First-principles data

Vanadium (V, which isn't a vacancy) on B's site in BN in F-43m (charge -1, spin 3/2, about C3v symmetry, nucleus: N with 3 B at 1.50 to 1.51 Å and 1 V at 1.86 Å, 1.86 Å from the atom with the most spin, mean of 3 alike) was studied in HSE06 hybrid DFT, where its isotropic hyperfine parameter A_iso of ¹⁴N equals -3.03 MHz, its dipolar hyperfine coupling T of ¹⁴N (A∥ = A_iso + 2T) equals -0.30 MHz, its e²Qq/h (¹⁴N) equals -2.59 MHz, its EFG asymmetry (V_xx − V_yy)/V_zz equals 0.08, its atomic spin population (Voronoi partitioning) equals 0.041 electrons and its spin-up minus spin-down s occupation in the atom's PAW sphere equals -0.003 electrons. A defect pair of an As substitutional on N and a Ca substitutional on Ga (As(N)–Ca(Ga)) in alpha-GaN (charge 0, spin 1/2, about C3v symmetry, nucleus: N with 4 Ga at 1.94 to 1.97 Å, 3.18 Å from the atom with the most spin, mean of 3 alike) was studied in DD-PBE0 on HSE06 geometries, where its isotropic hyperfine parameter A_iso of ¹⁴N equals 7.71 MHz, its dipolar hyperfine coupling T of ¹⁴N (A∥ = A_iso + 2T) equals 3.16 MHz, its e²Qq/h (¹⁴N) equals 0.50 MHz and its atomic spin population (Voronoi partitioning) equals 0.059 electrons. A defect pair of a Si substitutional on Al and an Al vacancy (Si(Al)–V(Al)) in w-AlN (charge +1, spin 3/2, about C1 symmetry, nucleus: N with 3 Al at 1.87 to 1.89 Å, with the most spin) was studied in r²SCAN on HSE06 geometries (remark: the ground state is unsure; in a test radical the isotropic part was over 25% off the all-electron value), where its isotropic hyperfine parameter A_iso of ¹⁴N equals 16.7 MHz and its dipolar hyperfine coupling T of ¹⁴N (A∥ = A_iso + 2T) equals 12.3 MHz.